Q: What does r2SCAN give for Ti2S [Pnma]?
A: The titanium 3d occupation number per atom is 3.1, the mean energy of the filled titanium 3d states measured from the Fermi level is -1.85 eV, the sulfur 3p occupation number per atom is 4.5 and the mean energy of the filled sulfur 3p states measured from the Fermi level is -6.15 eV.

Q: What does r2SCAN+rVV10 give for NbRuTe4 [Pmn21]?
A: The tellurium 5p occupation number per atom is 4.1 and the mean energy of the filled tellurium 5p states measured from the Fermi level is -3.05 eV.

Task: estimate the r2SCAN result for Bi2P4O13 [C2/c].
Answer: bismuth 6s occupation number per atom 1.9, mean energy of the filled bismuth 6s states measured from the valence band edge -7.40 eV, bismuth 6p occupation number per atom 1.2, mean energy of the filled bismuth 6p states measured from the valence band edge -4.45 eV, phosphorus 3p occupation number per atom 1.1 and mean energy of the filled phosphorus 3p states measured from the valence band edge -5.56 eV

Task: estimate the r2SCAN result for Ca2Pd2Sn [Immm].
Answer: palladium 4d occupation number per atom 9.5, mean energy of the filled palladium 4d states measured from the Fermi level -2.97 eV, tin 5s occupation number per atom 1.6, mean energy of the filled tin 5s states measured from the Fermi level -7.42 eV, tin 5p occupation number per atom 3.5 and mean energy of the filled tin 5p states measured from the Fermi level -2.38 eV

Task: estimate the r2SCAN+rVV10 result for K3As11 [Pbcn].
Answer: potassium 3p occupation number per atom 6.0, mean energy of the filled potassium 3p states measured from the valence band edge -13.98 eV, arsenic 4s occupation number per atom 1.7, mean energy of the filled arsenic 4s states measured from the valence band edge -10.26 eV, arsenic 4p occupation number per atom 3.4 and mean energy of the filled arsenic 4p states measured from the valence band edge -2.70 eV

Task: estimate the r2SCAN result for Ce2Ir5B4 [Fmmm].
Answer: cerium 5d occupation number per atom 2.2, mean energy of the filled cerium 5d states measured from the Fermi level -3.49 eV, cerium 4f occupation number per atom 1.2, mean energy of the filled cerium 4f states measured from the Fermi level -0.71 eV, iridium 5d occupation number per atom 7.8 and mean energy of the filled iridium 5d states measured from the Fermi level -4.20 eV

Task: estimate the r2SCAN result for Ba3Al2HfO8 [P-3m1].
Answer: barium 5p occupation number per atom 5.9, mean energy of the filled barium 5p states measured from the valence band edge -11.01 eV, aluminum 3p occupation number per atom 0.8, mean energy of the filled aluminum 3p states measured from the valence band edge -3.20 eV, hafnium 5d occupation number per atom 1.8 and mean energy of the filled hafnium 5d states measured from the valence band edge -3.70 eV

Q: What does r2SCAN+rVV10 give for Sr2CaAl2As4 [C2/m]?
A: The aluminum 3p occupation number per atom is 1.9, the arsenic 4s occupation number per atom is 1.6, the mean energy of the filled arsenic 4s states measured from the valence band edge is -10.60 eV, the arsenic 4p occupation number per atom is 4.4 and the mean energy of the filled arsenic 4p states measured from the valence band edge is -2.54 eV.

Task: estimate the r2SCAN+rVV10 result for La3ZrO [Pm-3m].
Answer: lanthanum 5d occupation number per atom 2.2, mean energy of the filled lanthanum 5d states measured from the Fermi level -1.33 eV, lanthanum 4f occupation number per atom 0.2, mean energy of the filled lanthanum 4f states measured from the Fermi level -1.79 eV, zirconium 4d occupation number per atom 2.7 and mean energy of the filled zirconium 4d states measured from the Fermi level -0.82 eV

Q: What does r2SCAN give for Ca3CrTa3N8 [R-3m]?
A: The chromium 3d occupation number per atom is 4.4, the mean energy of the filled chromium 3d states measured from the valence band edge is -2.02 eV, the tantalum 5d occupation number per atom is 2.7, the mean energy of the filled tantalum 5d states measured from the valence band edge is -4.40 eV, the nitrogen 2p occupation number per atom is 4.3 and the mean energy of the filled nitrogen 2p states measured from the valence band edge is -3.35 eV.

Task: estimate the r2SCAN+rVV10 result for Tb6NiBr10 [P-1].
Answer: terbium 5d occupation number per atom 1.9, mean energy of the filled terbium 5d states measured from the valence band edge -2.97 eV, nickel 3d occupation number per atom 8.6, mean energy of the filled nickel 3d states measured from the valence band edge -2.49 eV, bromine 4p occupation number per atom 5.4 and mean energy of the filled bromine 4p states measured from the valence band edge -4.97 eV

Q: What does r2SCAN give for LiHgPdF6 [P42nm]?
A: The mercury 5d occupation number per atom is 9.9, the mean energy of the filled mercury 5d states measured from the valence band edge is -4.75 eV, the palladium 4d occupation number per atom is 7.9, the mean energy of the filled palladium 4d states measured from the valence band edge is -2.94 eV, the fluorine 2p occupation number per atom is 5.6 and the mean energy of the filled fluorine 2p states measured from the valence band edge is -3.80 eV.

Q: What does r2SCAN+rVV10 give for C19H17ClO2 [P-1]?
A: The chlorine 3p occupation number per atom is 5.1 and the mean energy of the filled chlorine 3p states measured from the valence band edge is -3.06 eV.

Task: estimate the r2SCAN result for MgZrRhZn [F-43m].
Answer: zirconium 4d occupation number per atom 3.5, mean energy of the filled zirconium 4d states measured from the Fermi level -2.10 eV, rhodium 4d occupation number per atom 8.5, mean energy of the filled rhodium 4d states measured from the Fermi level -2.49 eV, zinc 3d occupation number per atom 9.9 and mean energy of the filled zinc 3d states measured from the Fermi level -7.42 eV

Q: What does r2SCAN+rVV10 give for Gd6FeBi2 [P-62m]?
A: The bismuth 6s occupation number per atom is 1.6, the mean energy of the filled bismuth 6s states measured from the Fermi level is -11.34 eV, the bismuth 6p occupation number per atom is 3.7 and the mean energy of the filled bismuth 6p states measured from the Fermi level is -2.91 eV.

Q: What does r2SCAN+U give for RbTiP2O7 [P21/c]?
A: The rubidium 4p occupation number per atom is 6.0, the mean energy of the filled rubidium 4p states measured from the valence band edge is -10.79 eV, the titanium 3d occupation number per atom is 2.0, the mean energy of the filled titanium 3d states measured from the valence band edge is -3.25 eV, the phosphorus 3p occupation number per atom is 1.0 and the mean energy of the filled phosphorus 3p states measured from the valence band edge is -7.37 eV.

Task: estimate the r2SCAN result for CaLaPt8Ga2 [P6/mmm].
Answer: lanthanum 5d occupation number per atom 1.9, mean energy of the filled lanthanum 5d states measured from the Fermi level -3.13 eV, lanthanum 4f occupation number per atom 0.2, mean energy of the filled lanthanum 4f states measured from the Fermi level -2.03 eV, platinum 5d occupation number per atom 9.0 and mean energy of the filled platinum 5d states measured from the Fermi level -3.26 eV

Q: What does r2SCAN give for Sc4MnZn3 [P4/mmm]?
A: The scandium 3d occupation number per atom is 2.1, the mean energy of the filled scandium 3d states measured from the Fermi level is -1.49 eV, the manganese 3d occupation number per atom is 5.6, the mean energy of the filled manganese 3d states measured from the Fermi level is -2.97 eV, the zinc 3d occupation number per atom is 9.9 and the mean energy of the filled zinc 3d states measured from the Fermi level is -7.20 eV.

Q: What does r2SCAN+rVV10 give for Ca2CeThAs4 [P2/m]?
A: The cerium 5d occupation number per atom is 2.2, the cerium 4f occupation number per atom is 1.0, the mean energy of the filled cerium 4f states measured from the valence band edge is -0.56 eV, the thorium 6d occupation number per atom is 2.5, the thorium 5f occupation number per atom is 0.5 and the mean energy of the filled thorium 5f states measured from the valence band edge is -0.86 eV.

Q: What does r2SCAN give for Ca2PtScO6 [P21/c]?
A: The platinum 5d occupation number per atom is 7.3, the mean energy of the filled platinum 5d states measured from the Fermi level is -4.52 eV, the scandium 3d occupation number per atom is 1.3, the mean energy of the filled scandium 3d states measured from the Fermi level is -3.22 eV, the oxygen 2p occupation number per atom is 5.1 and the mean energy of the filled oxygen 2p states measured from the Fermi level is -2.78 eV.

Task: estimate the r2SCAN+rVV10 result for BaCu2InSe4 [I-42m].
Answer: barium 5p occupation number per atom 6.0, mean energy of the filled barium 5p states measured from the Fermi level -12.53 eV, copper 3d occupation number per atom 9.7, mean energy of the filled copper 3d states measured from the Fermi level -2.23 eV, indium 5s occupation number per atom 1.0 and mean energy of the filled indium 5s states measured from the Fermi level -6.45 eV

Q: What does r2SCAN give for NaLi2RhH6 [P-3m1]?
A: The rhodium 4d occupation number per atom is 8.4, the mean energy of the filled rhodium 4d states measured from the valence band edge is -1.21 eV, the hydrogen 1s occupation number per atom is 1.3 and the mean energy of the filled hydrogen 1s states measured from the valence band edge is -2.13 eV.

Task: estimate the r2SCAN result for skutterudite PrRu4P12.
Answer: praseodymium 5d occupation number per atom 2.1, mean energy of the filled praseodymium 5d states measured from the Fermi level -3.99 eV, ruthenium 4d occupation number per atom 7.4, mean energy of the filled ruthenium 4d states measured from the Fermi level -2.45 eV, phosphorus 3p occupation number per atom 3.4 and mean energy of the filled phosphorus 3p states measured from the Fermi level -3.94 eV

Task: estimate the r2SCAN result for RhPtZnGa [F-43m].
Answer: rhodium 4d occupation number per atom 8.6, mean energy of the filled rhodium 4d states measured from the Fermi level -2.90 eV, platinum 5d occupation number per atom 9.1, mean energy of the filled platinum 5d states measured from the Fermi level -4.27 eV, zinc 3d occupation number per atom 10 and mean energy of the filled zinc 3d states measured from the Fermi level -7.90 eV